{"compound": "Y3SiTe6", "space_group": "P2/m", "method": "r2SCAN+rVV10", "magnetic moment per atom [μ_B/atom]": 0.0}
{"compound": "Cs2PdBr5", "space_group": "I4/mmm", "method": "r2SCAN+rVV10", "magnetic moment per atom [μ_B/atom]": 0.0}
{"compound": "La3HfSb5", "space_group": "P63/mcm", "method": "r²SCAN", "ΔEf [eV/atom]": -1.2}
{"compound": "rhombohedral Co4Si3B", "space_group": "R3, no. 146", "method": "r²SCAN", "remark": "the magnetic order is undecided", "max. atomic moment [Bohr magnetons]": 0.59, "saturation magnetic polarisation Js [T]": 0.00, "spin polarization ratio at the Fermi energy (absolute value) [%]": 0.0, "E(lowest non-FM order) − E(FM) [meV per magnetic atom]": -3.6}
{"compound": "rock salt YTe", "space_group": "Fm-3m, no. 225", "method": "r²SCAN", "shear modulus [GPa]": 25, "elastic modulus [GPa]": 66}
{"compound": "trigonal RhLiSe2", "space_group": "P-3m1, no. 164", "method": "r2SCAN+rVV10", "magnetic moment per atom [μ_B/atom]": 0.0}
{"compound": "YThCo4B4", "space_group": "P4/mmm", "method": "r²SCAN", "bulk modulus B0 [GPa]": 166}
{"compound": "CoNiSi", "space_group": "P-62m", "method": "GGA-PBE", "ρ [g/cm^3]": 7.41, "E_coh [eV/atom]": 5.22, "D(EF) [per eV per atom]": 0.86}
{"compound": "wurtzite CoO", "method": "r2SCAN+U", "calculated bandgap energy [eV]": 1.3}
{"compound": "monoclinic Al4Ga2O9", "space_group": "C2/m, no. 12", "method": "DD-r2SCANH with spin-orbit coupling", "smallest vertical gap relative to the band gap Eg, both from DD-r2SCANH [eV]": 0.10}
{"compound": "tetragonal Fe4Mn2LiS8", "space_group": "P-42m, no. 111", "method": "r²SCAN", "ΔEf [eV/atom]": -0.8}
{"compound": "tetragonal TlCs4IBr4", "space_group": "I4/m, no. 87", "method": "GGA-PBE", "ΔEf [eV/atom]": -1.6}
{"compound": "monoclinic FeF3·2H2O", "space_group": "C2/m, no. 12", "method": "HSE06+D3", "calculated bandgap energy [eV]": 5.0}
{"compound": "cubic IrTeBr", "space_group": "F-43m, no. 216", "method": "HSE", "calculated direct gap Eg^dir [eV]": 1.66}
{"compound": "FeNbI6", "space_group": "P-31m", "method": "r2SCAN+U+rVV10", "remark": "the magnetic order is undecided", "max. atomic moment [Bohr magnetons]": 3.64}
{"compound": "double perovskite SnMgLa2O6", "method": "GGA-PBE", "magnetic moment per atom [μ_B/atom]": 0.0}